First-principles data

| compound | system | functional | remark | infrared intensity (per cell, field normal to the surface) [km/mol] |
|---|---|---|---|---|
| hydroxylated α-cristobalite SiO2(101) (single silanols, 4.9 OH/nm²) | band of the bend of OH bonded to Si (the higher in wavenumber of 2 such; one mode per cell) at the reacting site after the step O-H* + SiMe3(NEt2) → O-SiMe2(NEt2)* + CH4, supercell cross-section 1.6 nm² | rev-vdW-DF2 | not checked against measurements; the product may have lower forms | 35 |